Relaxed structures from a DFT study of Pd on Al's site in InAl7N8 (Cm)

They can include metastable forms and reference structures, such as a clean host or a free molecule. Learned potentials proposed many of the starting structures, and made any amorphous part.

A periodic cell (Al27In4N32Pd, atomic moments summing to 0.8 μB), relaxed in r2SCAN:
64
Lattice="-5.0701 6.3149 5.4776 5.0701 6.3149 -5.4776 -5.1002 6.3149 -5.4806" pbc="T T T"
Al -0.033 11.048 -8.197
N -0.735 9.476 -7.444
Al -2.626 9.483 -7.328
Al -2.528 12.634 -7.292
N -0.61 12.632 -7.285
Al -2.646 15.801 -7.304
N 1.919 6.323 -5.457
In -0.046 9.446 -5.479
N 2.086 9.457 -5.48
N -3.247 9.633 -5.535
In -5.092 12.627 -5.47
N -2.987 12.65 -5.466
N -3.18 15.768 -5.45
Al -0.041 12.623 -5.436
Al -5.123 15.795 -5.432
N -0.604 7.705 -4.46
Pd -2.643 7.768 -4.45
Al 2.547 7.889 -4.527
N -5.714 8.001 -4.457
N -5.783 10.942 -4.466
Al -2.556 11.07 -4.513
N -0.68 11.148 -4.468
Al -2.545 14.21 -4.523
N -5.758 14.324 -4.469
N -5.74 17.281 -4.466
N -3.185 4.742 -2.721
Al -0.017 4.757 -2.721
N 1.895 4.779 -2.713
Al -5.128 7.935 -2.673
Al -0.023 7.87 -2.684
N 1.894 7.88 -2.717
Al -5.102 11.029 -2.737
N -3.188 11.051 -2.706
Al -0.022 11.071 -2.73
Al -5.094 14.234 -2.734
N -3.185 14.24 -2.72
N -3.253 7.989 -2.429
N -5.838 9.499 -1.95
N -0.719 12.635 -1.961
N -0.728 6.311 -1.943
Al -7.557 12.611 -1.941
N -5.645 12.631 -1.855
Al -2.516 3.166 -1.832
N -0.6 3.16 -1.824
Al -2.611 6.325 -1.783
Al -2.49 9.53 -1.765
N -0.575 9.483 -1.807
Al -2.609 12.647 -1.829
N -7.998 12.44 -0.178
Al -0.045 3.181 0.024
In -5.047 9.449 -0.018
In -10.11 12.63 -0.026
Al -5.102 12.571 -0.004
N -3.165 6.307 0.057
N -2.946 9.516 0.061
Al -2.554 4.718 0.94
Al -2.534 7.909 0.95
N -5.74 7.779 1.01
Al -7.586 10.999 0.951
N -5.721 11.128 1.011
Al -2.523 11.083 0.974
N -3.191 4.737 2.723
Al -5.092 7.882 2.751
N -3.176 7.883 2.753

A periodic cell (Al27In4N32Pd, atomic moments summing to 2.4 μB), relaxed in r2SCAN with forces of up to 0.12 eV/Å left:
64
Lattice="-5.0701 6.3149 5.4776 5.0701 6.3149 -5.4776 -5.1002 6.3149 -5.4806" pbc="T T T"
Al -0.049 11.036 -8.203
N -0.751 9.47 -7.445
Al -2.638 9.494 -7.35
Al -2.537 12.628 -7.296
N -0.626 12.614 -7.284
Al -2.644 15.792 -7.294
N -3.268 9.665 -5.562
N 1.923 6.305 -5.465
In -0.014 9.483 -5.496
N 2.101 9.471 -5.478
N -3 12.657 -5.469
Al -0.052 12.626 -5.437
Al -5.137 15.787 -5.434
N -3.192 15.77 -5.444
N -0.495 7.756 -4.469
Al 2.515 7.889 -4.524
N -5.76 8.01 -4.463
Pd -2.599 7.957 -4.509
N -5.789 10.95 -4.46
Al -2.564 11.094 -4.519
N -0.69 11.155 -4.465
Al -2.56 14.213 -4.52
N -5.773 14.317 -4.465
N -5.765 17.261 -4.465
N -3.203 4.717 -2.709
Al -0.033 4.757 -2.73
N 1.879 4.776 -2.731
Al -5.161 7.909 -2.695
Al -0.005 7.873 -2.693
N 1.904 7.876 -2.701
Al -5.12 11.027 -2.729
N -3.201 11.029 -2.713
Al -0.033 11.064 -2.723
Al -5.115 14.223 -2.727
N -3.203 14.226 -2.715
N -3.276 7.915 -2.5
N -0.736 6.314 -1.954
N -5.835 9.485 -1.951
N -0.733 12.627 -1.965
Al -7.589 12.614 -1.873
Al -2.522 3.153 -1.831
N -0.611 3.157 -1.834
Al -2.619 6.292 -1.791
Al -2.509 9.493 -1.786
N -0.594 9.471 -1.81
N -5.673 12.625 -1.831
Al -2.618 12.631 -1.832
N -8.083 12.471 -0.087
Al -0.084 3.182 0.02
In -0.005 6.312 0.003
In -5.078 9.459 -0.008
N -2.973 9.483 0.039
Al -5.095 12.59 0.011
N -3.175 6.303 0.051
Al -2.559 4.727 0.958
N -5.753 7.78 1.012
Al -2.549 7.891 0.956
Al -7.619 11.011 0.967
N -5.748 11.146 1.007
Al -2.539 11.063 0.956
N -3.197 4.737 2.751
Al -5.104 7.874 2.753
N -3.187 7.877 2.766
In -5.07 6.319 5.47

A periodic cell (Al27In4N32Pd, charge +2, atomic moments summing to 0.8 μB), relaxed in r2SCAN with forces of up to 0.11 eV/Å left:
64
Lattice="-5.0701 6.3149 5.4776 5.0701 6.3149 -5.4776 -5.1002 6.3149 -5.4806" pbc="T T T"
Al -0.036 11.039 -8.199
Al -2.604 9.476 -7.37
N -0.73 9.466 -7.433
Al -2.523 12.628 -7.299
N -0.601 12.63 -7.289
Al -2.633 15.797 -7.304
In 0.017 9.494 -5.502
N 2.113 9.463 -5.467
N -3.22 9.58 -5.481
In -5.096 12.634 -5.475
N -2.987 12.634 -5.473
N -3.175 15.782 -5.453
N 1.904 6.321 -5.446
Al -0.039 12.633 -5.438
Al -5.124 15.786 -5.43
N -0.666 7.738 -4.476
Pd -2.615 7.901 -4.546
Al 2.542 7.885 -4.52
N -5.727 7.993 -4.467
N -5.772 10.949 -4.465
Al -2.526 11.116 -4.475
N -0.662 11.149 -4.46
Al -2.547 14.209 -4.516
N -5.757 14.32 -4.465
N -5.755 17.26 -4.461
N -3.189 4.724 -2.711
Al -0.014 4.756 -2.721
N 1.896 4.764 -2.707
Al -5.166 7.915 -2.697
Al -0.017 7.883 -2.657
N 1.886 7.877 -2.719
Al -5.102 11.028 -2.733
N -3.186 11.047 -2.702
Al -0.012 11.075 -2.717
Al -5.091 14.225 -2.734
N -3.184 14.234 -2.715
N -3.228 7.957 -2.576
N -0.724 6.314 -1.957
N -5.82 9.483 -1.958
N -0.719 12.632 -1.957
Al -7.552 12.623 -1.92
Al -2.508 3.152 -1.831
N -0.587 3.162 -1.818
Al -2.594 6.276 -1.789
Al -2.477 9.545 -1.776
N -0.577 9.483 -1.81
N -5.656 12.627 -1.84
Al -2.613 12.649 -1.822
N -8.027 12.519 -0.08
Al -0.114 3.175 0.028
N -3.163 6.318 0.037
In -5.072 9.447 -0.01
N -2.965 9.485 0.027
Al -5.096 12.557 -0.02
In -0.006 12.608 -0.014
Al -2.53 7.901 0.949
Al -2.544 4.737 0.956
N -5.746 7.776 1.017
Al -7.588 10.982 0.989
N -5.728 11.142 1.011
Al -2.538 11.06 0.964
N -3.178 4.751 2.756
Al -5.092 7.878 2.755
N -3.173 7.878 2.765

A periodic cell (Al27In4N32Pd, charge -1, atomic moments summing to 1.7 μB), relaxed in r2SCAN with forces of up to 0.14 eV/Å left:
64
Lattice="-5.0701 6.3149 5.4776 5.0701 6.3149 -5.4776 -5.1002 6.3149 -5.4806" pbc="T T T"
Al -0.028 10.975 -8.194
N -0.743 9.415 -7.455
Al -2.619 9.466 -7.32
Al -2.516 12.591 -7.279
Al -2.678 15.812 -7.304
N -0.66 12.318 -7.113
N -2.971 6.322 -5.475
Al -0.033 6.309 -5.461
N 1.908 6.314 -5.454
N -3.156 9.481 -5.462
In -0.034 9.508 -5.502
N 2.068 9.503 -5.481
In -5.086 6.355 -5.435
N -3 12.635 -5.448
Al -0.032 12.588 -5.395
Al -5.122 15.8 -5.429
N -3.183 15.79 -5.435
N -5.839 8.087 -4.639
N -0.63 7.789 -4.493
Al -2.512 7.9 -4.534
Al 2.501 7.917 -4.534
N -5.749 10.981 -4.493
Al -2.553 11.056 -4.512
Al -2.547 14.21 -4.521
N -5.761 14.329 -4.471
N -5.761 17.266 -4.462
N -0.69 11.141 -4.402
Al -0.016 4.747 -2.752
Al -5.1 11.082 -2.752
N -3.179 4.71 -2.725
N 1.888 4.738 -2.724
N -2.951 7.91 -2.716
Al -0.032 7.872 -2.73
N 1.9 7.865 -2.701
N -3.188 11.04 -2.703
Al -0.025 11.08 -2.689
Al -5.097 14.212 -2.735
N -3.181 14.227 -2.711
Pd -5.129 7.822 -2.625
N -0.7 6.294 -1.975
N -5.924 9.694 -1.934
N -0.716 12.641 -1.935
Al -2.5 3.164 -1.824
N -0.583 3.174 -1.843
Al -2.596 6.307 -1.829
Al -2.474 9.481 -1.821
N -0.549 9.481 -1.792
Al -7.59 12.634 -1.832
Al -2.599 12.636 -1.816
N -5.669 12.657 -1.829
In -5.081 9.443 -0.07
Al -0.008 3.207 0.007
N -3.148 6.316 0.034
In 0.006 6.345 -0.029
N -2.967 9.478 0.004
Al -2.538 7.898 0.949
Al -7.604 11.055 0.947
Al -2.531 4.742 0.958
N -5.74 7.778 1.013
Al -2.542 11.055 0.953
N -5.729 11.151 0.988
N -3.202 4.781 2.755
Al -5.095 7.883 2.759
N -3.183 7.876 2.757

A periodic cell (Al27In4N32Pd, charge +1), relaxed in r2SCAN with forces of up to 0.14 eV/Å left:
64
Lattice="-5.0701 6.3149 5.4776 5.0701 6.3149 -5.4776 -5.1002 6.3149 -5.4806" pbc="T T T"
Al 0.004 10.945 -8.198
N -0.736 9.43 -7.424
Al -2.616 9.461 -7.302
Al -2.534 12.58 -7.271
Al -2.693 15.811 -7.302
N -0.571 12.406 -7.148
N -2.985 6.317 -5.46
In -0.017 9.492 -5.472
N 2.091 9.487 -5.462
Al -5.085 9.565 -5.471
N -2.972 12.628 -5.452
Al -0.034 6.318 -5.441
N 1.921 6.327 -5.433
In -5.092 6.354 -5.443
N -3.154 9.479 -5.439
Al -5.118 15.8 -5.424
N -3.163 15.789 -5.445
Al 0.008 12.594 -5.35
N -0.66 7.787 -4.454
Al -2.536 7.89 -4.543
Al 2.484 7.918 -4.518
N -5.797 8.126 -4.535
N -5.737 11 -4.489
Al -2.538 11.054 -4.503
Al -2.537 14.207 -4.512
N -5.75 14.339 -4.455
N -5.75 17.277 -4.452
N -0.673 11.146 -4.406
Al -5.076 11.114 -2.768
N -3.168 4.687 -2.712
Al -0.019 4.746 -2.733
N 1.896 4.742 -2.705
N -3.112 7.85 -2.679
Al -0.014 7.867 -2.713
N 1.929 7.859 -2.688
N -3.18 11.033 -2.697
Al -0.024 11.075 -2.681
Al -5.093 14.215 -2.717
N -3.179 14.218 -2.706
Pd -5.203 7.835 -2.634
N -0.718 6.307 -1.967
N -5.872 9.623 -2.002
N -0.715 12.648 -1.923
Al -2.493 3.142 -1.813
N -0.575 3.165 -1.815
Al -2.597 6.247 -1.784
Al -2.492 9.492 -1.793
N -0.574 9.463 -1.795
Al -7.595 12.635 -1.819
N -5.67 12.641 -1.807
Al -2.601 12.637 -1.807
In 0.02 6.367 -0.022
In -5.08 9.466 -0.037
N -2.973 9.477 0.019
N -3.134 6.312 0.059
Al -2.517 4.74 0.972
N -5.725 7.787 1.016
Al -2.528 7.9 0.972
Al -7.61 11.051 0.958
Al -2.534 11.056 0.968
N -5.73 11.154 0.996
N -3.189 4.768 2.772
Al -5.08 7.887 2.77
N -3.174 7.875 2.775

A periodic cell (Al27In4N32Pd, charge +1, atomic moments summing to 1.6 μB), relaxed in r2SCAN with forces of up to 0.15 eV/Å left:
64
Lattice="-5.0701 6.3149 5.4776 5.0701 6.3149 -5.4776 -5.1002 6.3149 -5.4806" pbc="T T T"
Al -0.019 10.977 -8.211
N -0.741 9.447 -7.437
Al -2.624 9.465 -7.315
Al -2.56 12.602 -7.29
Al -2.729 15.795 -7.301
N -0.649 12.464 -7.197
In -5.083 6.321 -5.48
N -2.981 6.321 -5.472
Al -0.029 6.312 -5.452
N 1.916 6.312 -5.451
Al -5.094 9.539 -5.477
N -3.164 9.473 -5.454
In -0.009 9.493 -5.491
N 2.098 9.481 -5.471
N -2.99 12.629 -5.459
Al -0.022 12.606 -5.388
Al -5.123 15.794 -5.429
N -3.177 15.79 -5.441
Al -2.504 7.897 -4.56
N -0.636 7.786 -4.483
Al 2.454 7.899 -4.518
N -5.819 8.063 -4.539
N -5.748 10.969 -4.484
Al -2.55 11.053 -4.52
Al -2.552 14.207 -4.522
N -5.762 14.33 -4.464
N -5.758 17.272 -4.466
N -0.68 11.149 -4.435
Al -5.083 11.095 -2.765
N -3.184 4.71 -2.717
Al -0.016 4.743 -2.737
N 1.889 4.739 -2.72
Pd -5.122 7.922 -2.691
N -2.989 7.901 -2.717
Al -0.034 7.868 -2.725
N 1.887 7.863 -2.701
N -3.186 11.032 -2.707
Al -0.02 11.078 -2.709
Al -5.101 14.22 -2.728
N -3.189 14.224 -2.714
N -0.704 6.297 -1.968
N -5.899 9.593 -1.96
N -0.722 12.644 -1.946
Al -2.504 3.149 -1.825
N -0.584 3.157 -1.823
Al -2.579 6.275 -1.809
Al -2.458 9.502 -1.812
N -0.549 9.48 -1.802
Al -7.594 12.633 -1.832
N -5.672 12.633 -1.817
Al -2.609 12.639 -1.822
N -3.153 6.313 0.029
In 0.008 6.346 -0.016
In -5.073 9.469 -0.011
N -2.968 9.474 0
Al -2.528 4.738 0.958
N -5.739 7.786 1.007
Al -2.536 7.894 0.956
Al -7.619 11.053 0.951
Al -2.539 11.053 0.957
N -5.74 11.156 0.995
N -3.187 4.768 2.76
Al -5.086 7.883 2.755
N -3.178 7.874 2.761

A periodic cell (Al27In4N32Pd, charge +3), relaxed in r2SCAN with forces of up to 0.15 eV/Å left:
64
Lattice="-5.0701 6.3149 5.4776 5.0701 6.3149 -5.4776 -5.1002 6.3149 -5.4806" pbc="T T T"
Al 0.007 10.957 -8.233
N -0.734 9.468 -7.419
Al -2.623 9.467 -7.306
Al -2.599 12.604 -7.287
Al -2.743 15.792 -7.279
N -0.609 12.541 -7.231
N -2.984 6.316 -5.465
In 0.006 9.477 -5.473
Al -5.063 9.556 -5.482
N -2.974 12.625 -5.459
In -5.089 12.661 -5.481
Al -0.034 6.312 -5.436
N 1.918 6.312 -5.438
N -3.156 9.475 -5.443
N 2.131 9.461 -5.448
Al -5.123 15.787 -5.426
N -3.171 15.787 -5.434
Al -2.522 7.894 -4.583
N -0.658 7.788 -4.457
Al 2.436 7.876 -4.502
N -5.786 8.045 -4.48
N -5.738 10.955 -4.458
Al -2.535 11.05 -4.513
Al -2.551 14.209 -4.505
N -5.757 17.273 -4.464
N -0.66 11.152 -4.444
N -5.751 14.327 -4.446
Al -5.049 11.124 -2.755
N -3.179 4.701 -2.702
Al -0.022 4.749 -2.721
N 1.891 4.747 -2.706
Pd -5.156 7.916 -2.668
N -3.118 7.889 -2.708
Al -0.028 7.873 -2.711
N 1.898 7.866 -2.688
N -3.171 11.033 -2.7
Al -0.017 11.072 -2.706
Al -5.086 14.224 -2.713
N -3.184 14.223 -2.701
N -0.724 6.314 -1.953
N -5.854 9.556 -1.942
N -0.718 12.645 -1.95
Al -2.491 3.137 -1.817
N -0.573 3.158 -1.804
Al -2.591 6.241 -1.776
Al -2.465 9.527 -1.781
N -0.563 9.472 -1.802
Al -7.588 12.636 -1.824
N -5.667 12.634 -1.8
Al -2.604 12.645 -1.812
N -3.144 6.306 0.049
N -2.961 9.471 0.018
In -10.142 12.606 -0.027
Al -5.062 6.309 0.132
In -5.051 9.482 0.052
Al -2.519 4.732 0.979
N -5.738 7.792 1.019
Al -2.527 7.892 0.977
Al -7.621 11.05 0.961
Al -2.537 11.054 0.969
N -5.745 11.165 1.013
N -3.169 4.756 2.778
Al -5.075 7.886 2.767
N -3.17 7.875 2.775

A periodic cell (Al27In4N32Pd, charge -3), relaxed in r2SCAN with forces of up to 0.22 eV/Å left:
64
Lattice="-5.0701 6.3149 5.4776 5.0701 6.3149 -5.4776 -5.1002 6.3149 -5.4806" pbc="T T T"
Al -0.035 11.043 -8.207
N -0.741 9.429 -7.49
Al -2.619 9.493 -7.344
Al -2.576 12.619 -7.296
Al -2.687 15.796 -7.318
N -0.812 12.242 -7.075
N 1.898 6.302 -5.466
N -3.161 9.496 -5.493
In -0.042 9.544 -5.533
N 2.053 9.512 -5.488
Al -0.04 12.622 -5.454
In -5.072 6.38 -5.363
N -3.055 12.65 -5.443
Al -5.122 15.812 -5.43
N -3.2 15.781 -5.433
N -0.599 7.79 -4.57
Al -2.482 7.919 -4.578
Al 2.496 7.914 -4.523
N -5.75 10.968 -4.501
Al -2.564 11.073 -4.525
Al -2.562 14.21 -4.523
N -5.766 14.331 -4.483
N -5.778 17.259 -4.472
N -0.699 11.163 -4.406
Al -0.044 4.741 -2.776
Al -0.149 7.883 -2.754
N -2.692 8.023 -2.78
N -3.172 4.685 -2.745
N 1.849 4.741 -2.747
N 1.815 7.871 -2.713
Al -5.12 11.043 -2.748
N -3.193 11.068 -2.708
Al -0.021 11.105 -2.695
Al -5.097 14.217 -2.748
N -3.183 14.23 -2.707
Pd -4.817 7.572 -2.51
N -0.744 6.271 -1.993
N -0.586 3.173 -1.851
Al -2.693 6.374 -1.88
N -5.98 9.712 -1.931
N -0.704 12.645 -1.913
N -5.668 12.664 -1.861
Al -2.497 3.168 -1.823
Al -2.447 9.531 -1.824
N -0.523 9.53 -1.78
Al -7.584 12.622 -1.848
Al -2.586 12.646 -1.811
In -5.073 9.358 -0.163
In -0.044 6.335 -0.056
Al -0.029 3.169 0.02
N -2.954 9.484 0.002
N -8.02 12.63 -0.015
Al -5.102 12.602 -0.014
N -3.134 6.31 0.054
N -0.783 1.763 0.826
Al -2.542 7.902 0.941
Al -7.587 11.038 0.929
Al -2.556 11.059 0.948
Al -2.531 4.735 0.955
N -5.76 7.77 1.032
N -5.716 11.117 0.954
N -3.213 4.789 2.737
Al -5.1 7.88 2.765
N -3.183 7.882 2.754

A periodic cell (Al27In4N32Pd, charge -2, atomic moments summing to 0.8 μB), relaxed in r2SCAN with forces of up to 0.16 eV/Å left:
64
Lattice="-5.0701 6.3149 5.4776 5.0701 6.3149 -5.4776 -5.1002 6.3149 -5.4806" pbc="T T T"
Al -0.034 10.963 -8.211
N -0.744 9.396 -7.475
Al -2.62 9.482 -7.333
Al -2.519 12.612 -7.307
Al -2.664 15.803 -7.327
N -0.726 12.206 -7.086
N -2.967 6.331 -5.481
N 1.903 6.313 -5.467
N -3.157 9.496 -5.478
In -0.038 9.531 -5.52
N 2.061 9.516 -5.492
N -3.009 12.651 -5.46
In -5.088 6.378 -5.403
Al -0.031 12.607 -5.427
Al -5.115 15.806 -5.443
N -3.179 15.794 -5.447
N -5.86 8.079 -4.629
N -0.62 7.795 -4.532
Al -2.504 7.92 -4.541
Al 2.503 7.921 -4.536
N -5.745 10.986 -4.506
Al -2.546 11.073 -4.526
Al -2.548 14.216 -4.531
N -5.753 14.327 -4.488
N -5.762 17.261 -4.476
N -0.683 11.155 -4.399
Al -0.022 4.748 -2.769
Al -5.093 11.079 -2.764
N -3.182 4.719 -2.741
N 1.875 4.742 -2.748
Al -0.078 7.886 -2.749
N 1.852 7.879 -2.717
N -2.856 7.966 -2.739
N -3.181 11.064 -2.715
Al -0.014 11.093 -2.69
Al -5.093 14.204 -2.749
N -3.179 14.236 -2.717
Pd -5.138 7.746 -2.44
N -0.711 6.289 -1.994
N -5.917 9.702 -1.957
Al -2.622 6.354 -1.855
N -0.705 12.646 -1.926
Al -2.498 3.177 -1.829
N -0.584 3.179 -1.848
Al -2.461 9.501 -1.834
N -0.535 9.507 -1.792
Al -7.589 12.637 -1.839
Al -2.586 12.648 -1.819
N -5.67 12.656 -1.847
In 0.001 6.342 -0.059
In -5.073 9.411 -0.105
Al -0.021 3.185 0.021
N -3.139 6.323 0.03
N -2.955 9.486 -0.003
Al -5.102 12.621 -0.001
Al -2.527 4.748 0.947
Al -2.533 7.906 0.938
Al -7.598 11.059 0.932
Al -2.544 11.061 0.94
N -5.748 7.778 1.026
N -5.726 11.14 0.966
N -3.194 4.79 2.744
N -3.182 7.882 2.748
Al -5.095 7.885 2.762

A periodic cell (Al27In4N32Pd, atomic moments summing to 0.8 μB), relaxed in r2SCAN with forces of up to 0.14 eV/Å left:
64
Lattice="-5.0701 6.3149 5.4776 5.0701 6.3149 -5.4776 -5.1002 6.3149 -5.4806" pbc="T T T"
Al -0.016 10.963 -8.202
N -0.741 9.42 -7.453
Al -2.618 9.466 -7.324
Al -2.524 12.587 -7.289
Al -2.7 15.808 -7.322
N -0.636 12.357 -7.142
N -2.983 6.328 -5.478
Al -0.03 6.318 -5.464
N 1.917 6.324 -5.457
N -3.158 9.486 -5.463
In -0.028 9.508 -5.504
N 2.078 9.502 -5.486
Al -5.095 9.556 -5.483
N -2.99 12.637 -5.462
N -3.169 15.796 -5.455
In -5.093 6.365 -5.443
Al -0.016 12.589 -5.393
Al -5.118 15.806 -5.439
N -5.828 8.124 -4.569
N -0.639 7.792 -4.494
Al -2.517 7.903 -4.544
Al 2.473 7.925 -4.532
N -5.744 11 -4.507
Al -2.546 11.062 -4.521
Al -2.544 14.212 -4.533
N -5.758 14.34 -4.477
N -5.756 17.277 -4.468
N -0.682 11.148 -4.412
Al -0.017 4.746 -2.757
Al -5.083 11.1 -2.783
N -3.177 4.706 -2.732
N 1.889 4.739 -2.731
Pd -5.219 7.838 -2.654
N -2.997 7.9 -2.717
Al -0.033 7.872 -2.737
N 1.897 7.864 -2.706
N -3.182 11.042 -2.712
Al -0.022 11.083 -2.696
Al -5.097 14.213 -2.74
N -3.182 14.226 -2.724
N -0.706 6.297 -1.989
N -5.898 9.636 -2.011
N -0.713 12.654 -1.935
Al -2.501 3.158 -1.832
N -0.582 3.167 -1.838
Al -2.594 6.295 -1.83
Al -2.476 9.484 -1.828
N -0.553 9.481 -1.803
Al -7.595 12.639 -1.837
N -5.671 12.64 -1.83
Al -2.6 12.642 -1.825
In -5.084 9.459 -0.074
N -3.145 6.318 0.026
In 0.012 6.366 -0.045
N -2.972 9.481 -0.007
Al -2.525 4.749 0.949
Al -2.536 7.901 0.942
Al -7.612 11.06 0.941
Al -2.54 11.057 0.946
N -5.732 7.785 0.996
N -5.732 11.151 0.972
Al -5.087 7.889 2.747
N -3.193 4.779 2.752
N -3.179 7.878 2.75

A periodic cell (Al27In4N32Pd, atomic moments summing to 2.4 μB), relaxed in r2SCAN with forces of up to 0.13 eV/Å left:
64
Lattice="-5.0701 6.3149 5.4776 5.0701 6.3149 -5.4776 -5.1002 6.3149 -5.4806" pbc="T T T"
Al -0.03 10.989 -8.206
N -0.745 9.444 -7.445
Al -2.627 9.468 -7.315
Al -2.553 12.608 -7.289
Al -2.69 15.805 -7.295
N -0.665 12.437 -7.183
N -2.972 6.319 -5.476
Al -0.034 6.311 -5.453
N 1.907 6.308 -5.456
N -3.166 9.475 -5.457
In -0.015 9.494 -5.497
N 2.088 9.488 -5.477
N -2.997 12.631 -5.454
Al -0.034 12.604 -5.4
Al -5.124 15.794 -5.428
N -3.186 15.79 -5.433
Al -2.507 7.897 -4.553
N -5.826 8.031 -4.616
N -0.634 7.789 -4.486
Al 2.488 7.899 -4.532
N -5.752 10.956 -4.478
Al -2.554 11.052 -4.518
Al -2.552 14.209 -4.522
N -5.762 14.325 -4.466
N -5.76 17.265 -4.465
N -0.684 11.144 -4.435
N -3.187 4.72 -2.717
Al -0.017 4.749 -2.736
N 1.887 4.743 -2.72
Pd -5.077 7.88 -2.669
N -2.96 7.916 -2.72
Al -0.029 7.874 -2.726
N 1.896 7.872 -2.705
N -3.19 11.034 -2.706
Al -5.098 11.077 -2.742
Al -0.021 11.077 -2.712
Al -5.102 14.221 -2.729
N -3.189 14.228 -2.713
N -0.696 6.302 -1.96
N -0.725 12.635 -1.959
N -5.903 9.643 -1.898
Al -2.504 3.158 -1.826
N -0.587 3.164 -1.836
Al -2.577 6.295 -1.817
Al -2.461 9.498 -1.813
N -0.548 9.484 -1.799
Al -7.591 12.634 -1.834
N -5.671 12.649 -1.822
Al -2.608 12.636 -1.823
Al -0.01 3.193 0.007
N -3.155 6.316 0.027
In 0.003 6.331 -0.007
In -5.071 9.469 -0.007
N -2.962 9.476 0.005
In -10.149 12.631 -0.008
Al -2.532 4.736 0.957
N -5.743 7.782 1.009
Al -2.537 7.896 0.953
Al -7.613 11.055 0.951
Al -2.54 11.056 0.956
N -5.74 11.164 1.007
N -3.191 4.773 2.757
Al -5.094 7.879 2.755
N -3.182 7.876 2.759

A periodic cell (Al27In4N32Pd, charge +2, atomic moments summing to 0.8 μB), relaxed in r2SCAN with forces of up to 0.16 eV/Å left:
64
Lattice="-5.0701 6.3149 5.4776 5.0701 6.3149 -5.4776 -5.1002 6.3149 -5.4806" pbc="T T T"
Al 0.003 10.953 -8.213
N -0.735 9.451 -7.419
Al -2.619 9.463 -7.303
Al -2.57 12.594 -7.279
Al -2.717 15.8 -7.288
N -0.595 12.479 -7.193
In -5.078 6.315 -5.481
N -2.982 6.315 -5.463
In -0.005 9.484 -5.473
N 2.112 9.473 -5.455
Al -5.076 9.559 -5.475
N -2.975 12.627 -5.456
In -5.088 12.669 -5.49
Al -0.033 6.315 -5.438
N 1.921 6.319 -5.435
N -3.157 9.477 -5.441
Al -5.122 15.792 -5.422
N -3.167 15.788 -5.439
Al -2.526 7.893 -4.569
N -0.659 7.787 -4.455
Al 2.46 7.897 -4.51
N -5.787 8.077 -4.512
N -5.738 10.975 -4.473
Al -2.536 11.052 -4.51
Al -2.546 14.208 -4.509
N -5.752 14.332 -4.451
N -5.754 17.275 -4.456
N -0.667 11.148 -4.428
Al -5.064 11.119 -2.762
N -3.175 4.695 -2.706
Al -0.021 4.748 -2.724
N 1.894 4.745 -2.704
Pd -5.165 7.889 -2.657
N -3.115 7.875 -2.697
Al -0.02 7.87 -2.711
N 1.914 7.863 -2.688
N -3.176 11.034 -2.7
Al -0.019 11.073 -2.697
Al -5.093 14.221 -2.715
N -3.184 14.221 -2.704
N -0.723 6.312 -1.96
N -5.858 9.59 -1.964
N -0.717 12.644 -1.938
Al -2.494 3.138 -1.814
N -0.576 3.16 -1.809
Al -2.595 6.245 -1.78
Al -2.475 9.516 -1.786
N -0.567 9.468 -1.798
Al -7.59 12.635 -1.822
N -5.668 12.636 -1.803
Al -2.603 12.642 -1.811
In -5.064 9.476 0.017
N -2.965 9.474 0.019
Al -5.066 6.294 0.128
N -3.143 6.307 0.053
Al -2.518 4.735 0.976
N -5.733 7.789 1.018
Al -2.527 7.894 0.974
Al -7.616 11.05 0.961
Al -2.535 11.055 0.969
N -5.738 11.161 1.008
N -3.177 4.759 2.777
Al -5.078 7.886 2.769
N -3.172 7.875 2.774

A periodic cell (Al27In4N32Pd, charge -2, atomic moments summing to 0.9 μB), relaxed in r2SCAN with forces of up to 0.12 eV/Å left:
64
Lattice="-5.0701 6.3149 5.4776 5.0701 6.3149 -5.4776 -5.1002 6.3149 -5.4806" pbc="T T T"
Al -0.041 11.034 -8.162
N -0.724 9.446 -7.427
Al -2.622 9.486 -7.303
Al -2.641 15.764 -7.308
Pd -2.472 12.287 -7.24
N -0.282 12.636 -7.227
N -3.013 6.308 -5.462
N 1.913 6.303 -5.452
In 5.051 6.311 -5.458
In 0.013 9.466 -5.47
N 2.116 9.496 -5.471
In -5.03 12.625 -5.524
Al -0.038 6.309 -5.437
Al -5.131 9.467 -5.422
N -3.184 9.457 -5.433
Al -5.127 15.771 -5.43
N -3.18 15.779 -5.436
N -2.994 12.655 -5.162
N -0.701 7.774 -4.489
Al -2.564 7.883 -4.53
Al 2.515 7.902 -4.489
N -5.741 10.946 -4.458
Al -2.53 11.032 -4.493
Al -2.53 14.243 -4.457
N -5.743 14.3 -4.459
N -5.764 7.999 -4.438
N -0.644 11.14 -4.427
N -5.755 17.241 -4.448
N 1.721 4.422 -2.948
Al -0.075 4.717 -2.756
N 1.776 8.093 -2.837
N -3.169 4.69 -2.724
Al -5.101 7.904 -2.691
N -3.17 7.917 -2.732
Al -0.029 7.884 -2.739
Al -5.097 11.021 -2.716
N -3.188 11.005 -2.671
Al 0.002 11.053 -2.692
Al -5.095 14.213 -2.718
N -3.19 14.242 -2.656
N -0.749 6.303 -1.972
N -5.811 9.469 -1.946
N -0.719 12.624 -1.945
N -0.609 3.134 -1.781
Al -2.508 3.16 -1.801
Al -2.668 6.306 -1.806
Al -2.498 9.448 -1.829
N -0.602 9.478 -1.791
Al -7.584 12.62 -1.804
N -5.661 12.618 -1.81
Al -2.611 12.622 -1.825
N -2.952 9.417 -0.029
In -5.054 9.469 0.002
Al -5.08 6.312 0.087
N -3.115 6.307 0.082
Al -7.647 11.044 0.945
Al -2.54 11.008 0.926
Al -2.517 4.735 0.987
Al -2.517 7.881 0.986
N -5.79 11.157 0.973
N -5.714 7.801 1.051
N -3.159 4.776 2.797
N -3.156 7.835 2.8
Al -5.064 7.879 2.786
